DFT results

* orthorhombic CdMg₃CsP₃ (Pmm2, No. 25): MACE-MPA-0 (machine-learned potential) volume 25.6 Å³ per atom
* orthorhombic RuCoCaGe₂ (F222, No. 22), ordered variant in I-4m2: PBEsol volume 16.8 Å³ per atom